Crystal  Symmetry  System  Functional  V/N [Å³/atom]
InGaN2  R3m  -  PBEsol  13
Nb2SbO7F  Cmmm, No. 65  -1.5% biaxial strain in the (001) plane  PBEsol  12
Au4ZrS4  I-42m, No. 121  -  PBEsol  22
Cu2InSn  Pmmn, No. 59  started as Pmmn  r2SCAN  18